Calculations on the band of the symmetric Ge-H stretch of GeH3 bonded to Ge (2 modes per cell) at the reacting site after the step Ge2H6(g) → GeH3* + GeH3* (at the two atoms of one dimer (bare Ge and bare Ge)) on (001) face of silicon (2×1 structure, rest of the surface covered with H) (2.4 nm² cell) with PBEsol (remark: the product may have lower forms) yield a mean harmonic wavenumber weighted by IR intensity of 2060 cm-1.
With r2SCAN, we obtain for an O atom (bonded to 1 In and 2 Ga; 3.06 Å from the defect) at an O vacancy holding one H (charge +1; as H on metal; the missing O was bonded to 1 In and 2 Ga; nearest metals Ga at 1.8 Å, Ga at 2.0 Å, In at 2.5 Å, In at 3.2 Å and Zn at 3.2 Å) in a-InGaZnO4 model prepared by cooling at 270 K/ps (remark: such values missed their lab check; a learned potential made the glass; includes a lasting rearrangement of the glass) a C_Q(¹⁷O) of 5.61 MHz and an asymmetry parameter of the nuclear quadrupole interaction of 0.22.
Calculations on tricarbonyl(trimethylenemethane)ruthenium adsorbed on a full inhibitor layer of methanethiol (bound by MeSH → CH3S* + ½ H2; 6.2 per nm²) on clean TiN(100) (1.78 nm² cell) with r²SCAN+rVV10 (remark: not checked against measurements) yield a ΔE_ads for the molecularly adsorbed state (negative = stable) of -0.47 eV.
Calculations on the reaction RuCp2 → C10H9Ru* + H* (by C-H scission, and then H2O leaves to the gas, taking the surface's OH with it; RuCp2 = bis(cyclopentadienyl)ruthenium) on model native oxide of Cu: Cu2O(100), bridging OH coverage 5.6 per nm² (1.43 nm² cell) with r²SCAN+rVV10 yield a H–O separation at the saddle point for the bond that forms of 1.33 Å, a C–Cu separation at the saddle point for the bond that forms of 1.95 Å, a d_TS(C–H) of the bond cleaved in the reaction of 1.35 Å, a TS imaginary frequency (lower bound) of 1009 cm-1 and a ΔZPE‡ relative to the separated reactants of -0.17 eV.
Calculations on an isolated pair of neutral P and Cd atoms (lowest electronic state found, positive if the Cd end is positive) with scalar-relativistic r²SCAN yield a permanent dipole moment (PDM) at R = 2 Å of 3.65 D, a permanent dipole moment (PDM) at R = 2.2 Å of 0.44 D, a permanent dipole moment (PDM) at R = 2.4 Å of 0.72 D and a permanent dipole moment (PDM) at R = 2.6 Å of 0.94 D.
Calculations on a lithium interstitial defect (Li_i) in 4H-SiC (4H polytype, charge +1, no free-carrier scattering, averaged over directions) with HSE06 (partly with r²SCAN force constants) + T-matrix and Boltzmann transport (remark: the same calculation in r2SCAN missed its lab check on dopants that give free carriers; the defect's scattering is probably a little low) yield a threshold defect concentration (10% decrease in lattice thermal conductivity κ_lat, 300 K) of 4.1e+19 cm^-3 and a threshold defect concentration (50% decrease in lattice thermal conductivity κ_lat, 300 K) of 8.5e+20 cm^-3.
Calculations on the CN + O channel of gas-phase NCO dissociation (parent molecule: the neutral radical of the isocyanato ligand) with CCSD(T)//ωB97X-D3(BJ) (remark: not checked against measurements) yield a BDE(0 K) of 5.69 eV.
With HSE06, we obtain for the hydrogen–oxygen complex (H_i–O_i) in monoclinic HfO2 (charge 0, spin 1/2, about C1 symmetry, nucleus: Hf with 7 O at 2.03 to 2.26 Å, 2.19 Å from the atom with the most spin) (remark: this charge is never the stable one) a spin density integrated over the atom's Voronoi cell of -0.010 electrons, a p-orbital spin population in the atom's PAW sphere of -0.001 electrons and an atomic d spin population ρ_d (PAW sphere) of -0.010 electrons.